DFT results

We ran rVV10 on cubic TiIrCdAl (F-43m) (remark: doubtful: the gap is so narrow that the bands may be inverted) and found that its average electron effective mass is 1.60 m0.

When monoclinic In₄Al₃P₆Sb (Cm) is calculated with r2SCAN meta-GGA, the computed lowest direct band-gap energy E_dir is 1.485 eV.

We ran HSEsol on cubic ZrFeRhGa (F-43m) (+1.5% biaxial strain in (001), no Poisson relaxation) (remark: doubtful) and found that its computed band gap is 0.71 eV.

We ran WC on rhombohedral Sc₂Fe₃Ir (R-3m) and found that its D(E) averaged from about 0.2 eV below to about 0.2 eV above EF is 0.959 states/eV per atom, its electron spin polarization in an energy window around EF is -3.96 % and its largest single-site spin moment (m_max) is 1.747 μB.

When monoclinic YLu₂F₃Br₆ (C2/m) ([001] axis strained uniaxially by -0.5%) is calculated with PET-OMAD-S+D3(BJ) (machine-learned potential), the minimum optical phonon frequency ω_min at the Γ point (imaginary modes negative) is 32.23 cm-1.

When hexagonal Nb₄B₂SnP (P-6m2) is calculated with r2SCAN meta-GGA, the density is 7.361 g/cm³, the average nearest-neighbour interatomic distance is 2.393 Å, the a-axis lattice constant is 3.322 Å, the lattice parameter c is 12.81 Å and the avg. NN distance at the P site (6 neighbors) is 2.557 Å.

We ran DFT-LDA on tetragonal LuZrGe (P4/nmm) (constrained to the ScZrGe lattice) and found that its D(E) averaged from about 0.2 eV below to about 0.2 eV above EF is 0.753 states/eV per atom.

When monoclinic NbTi₃C₂ (Pm) is calculated with r2SCAN+SOC, the computed band gap is 0.00 eV.

We ran HSE06 hybrid DFT on Sr2Ca2Zn2BiAs3 (Cm) (remark: doubtful: it includes the strain energy of another functional's geometry) and found that its enthalpy of mixing ΔH_mix from the Cmc21 end members SrCaZnAs₂ and SrCaZnBi₂ is 15.03 meV per atom.

We ran DFT (PBEsol) on trigonal Ta₂Ru (P-3m1) and found that its minimum optical phonon frequency ω_min at the Γ point (imaginary modes negative) is 132.1 cm-1.

When GaAlN2 (R-3m) (at 1.5 GPa) is calculated with DFT (PBEsol) (remark: without LO-TO splitting), the top zone-centre optical mode is 689 cm-1.

We ran r2SCAN meta-GGA on triclinic Ag₄S₃O₃ (P1) (under biaxial strain of +2% in the (100) plane) and found that its a-axis lattice constant is 4.045 Å, its unit-cell parameter b is 6.060 Å, its lattice parameter c is 7.472 Å, its density is 5.685 g/cm³, its average nearest-neighbour interatomic distance is 2.120 Å and its shortest Ag–neighbor distance in the first coordination shell is 1.996 Å.

We ran r2SCAN meta-GGA on cubic cobalt distannide (Fm-3m) (+1% biaxial strain in (001), no Poisson relaxation) and found that its D(E) averaged from about 0.2 eV below to about 0.2 eV above EF is 0.573 states/eV per atom, its Fermi velocity averaged over the Fermi surface is 5.762 10⁵ m/s, its E(ε) − E(0) is 2.812 meV per atom and its avg. in-plane stress (+ = tension) is 2.297 GPa.

When Ba2SrO3 (Immm) (+3% uniaxial strain along [010], other dimensions held) is calculated with DFT (PBEsol), the E(ε) − E(0) is 6.913 meV per atom and the σ (uniaxial, tension positive) is 3.584 GPa.

When trigonal TiMo₃S₅Se₃ (P3m1) (constrained to the TiSn₃S₅Se₃ lattice) is calculated with DFT (PBEsol), the D(E) averaged from about 0.4 eV below to about 0.4 eV above EF is 1.039 states/eV per atom and the largest single-site spin moment (m_max) is 0.000 μB.

When ZrIrSb (F-43m) is calculated with mBJ, the average electron effective mass is 0.42 m0.